According to MACE-MPA-0 (machine-learned potential), anatase TiO2 in I4_1/amd, tetragonal has a minimum optical phonon frequency ω_min at the Γ point (imaginary modes negative) of 96.73 cm⁻¹.